r²SCAN gives a 2D form of rhodium bromide (RhBr3) [C2/m] (1 ML) a valence band maximum below the vacuum level of 6.40 eV.